DFT results

Pt3PdK4Rb2Cs2Te8 in P1 | MACE-MPA-0 (machine-learned potential) | formation energy: -0.83 eV per atom
MnFe8 in I4/mmm, (110) surface, 17.7 Å film | PBEsol | work function: 4.97 eV
AgAlTe2 in I-42d, Cr substituting for Ag, 1 in 8 | PBEsol+DMFT | largest lasting moment of a d shell in the paramagnet: 4.771 μB | largest instantaneous moment of a d shell: 4.796 μB
Ga5InSrBa4 in P-6m2, Al_{Ga} (3-fold site), 1 out of 20 | r2SCAN | lattice constant a: 6.019 Å | lattice constant c: 10.88 Å | mean distance from the doped site to its 3 nearest neighbours: 2.641 Å | change in volume per atom: 0.368 %
ordered CdS0.5Se0.5 in Pmm2, Ga_{Cd} (site 5 of 6), 1 out of 16 | LDA (remark: doubtful: it includes the strain energy of another functional's geometry) | substitution energy: 0.53 eV
Al2Ni3Sr in P6/mmm, In_{Al}, 1 out of 12 | r2SCAN+SOC | substitution energy: 0.79 eV
Ca2SrO3 in P-3m1 | rigid-ion Morse (force field) | bulk modulus: 103 GPa
Mo2SrSi2C in P4/mmm, O_{C}, 1 out of 4 | PBEsol | substitution energy: -2.93 eV
(10-11)-oriented AuPt2Sr4 surface in R-3m, film thickness 8.8 Å | SCAN+rVV10 (remark: doubtful: it includes the strain energy of another functional's geometry) | surface energy: 0.68 J/m²
SrMg2Au in Cmcm, (110) surface, 12.3 Å film | r2SCAN | surface energy: 0.82 J/m²
Cs2AgAuCl2Br4 in I4/mmm, Se substituting for Cl, 1 in 8 | r2SCAN | lattice constant a: 7.678 Å | lattice constant c: 11.33 Å | mean distance from the doped site to its nearest neighbour: 2.421 Å | change in volume per atom: 0.797 %
Zn3Ti3N in Fd-3m, Cd_{Zn} (12-fold site), 1 out of 12 | PBEsol | density of states within about 0.4 eV of the Fermi level: 0.716 states/eV per atom